DFT results

- a 3-atom Zn cluster on bare InP(110), lowest form found, unreacted with the surface: PBEsol (remark: the same calculation in r2SCAN+rVV10 missed its lab check; may include a change of the surface itself) energy per atom relative to the bulk metal 0.46 eV, binding energy per atom against free atoms (positive if bound) 1.12 eV